According to r2SCAN, TaNb3Pt4Si4 (Pm) has a formation energy of -0.84 eV/atom. At the SOGGA level, Sc2Sb(101) surface (P4/nmm) (3.7 Å slab) shows a work function of 2.37 eV. According to r2SCAN, LaIrSbO6(11-20) surface (P312) (5.3 Å slab) has an electron affinity of 5.02 eV. According to r²SCAN+SOC, Hf2TaNbGe2(001) surface (Immm) (7.3 Å slab) has a density of states within about 0.2 eV of the Fermi level of 0.524 states/eV per atom. At the HSE06 level, Ti3W3Al2(10-10) surface (R32) (10.2 Å slab) shows a density of states within about 0.2 eV of the Fermi level of 0.654 states/eV per atom. At the r²SCAN+D3(BJ)-ATM level, V5Si(010) surface (Cmmm) (12.2 Å slab) shows a theoretical band gap of 0.00 eV. At the PET-OMat-S (machine-learned potential) level, Co5Pt3Ge4 (Pm) (remark: doubtful: the cell and its end members may not have kept one structure) shows an energy of mixing from Co2Ge and Pt2Ge in the Pnma structure of 49.64 meV/atom. According to rev-vdW-DF2, a sheet of FeRhSe2 (P-4m2) (2 layers) has a work function of 4.08 eV. At the SG4 level, Ba2In3Ga4Sn (P-4m2) shows a density of states within about 0.4 eV of the Fermi level of 0.350 states/eV per atom. According to LDA, InBiS2 (C2/m) has a density of states within about 0.2 eV of the Fermi level of 0.152 states/eV per atom. According to PBEsol, YSc4AlN6 (P3m1) (remark: doubtful: it relaxed to a cell whose proportions differ from the given one's by over 8%) has a volume of 11.2 Å³/atom. According to r2SCAN, Mn(0001) surface (P63/mmc) (9.9 Å slab) has a work function of 5.21 eV. Experiment gives Mn (I-43m) a work function of 4.1 eV (photoelectric).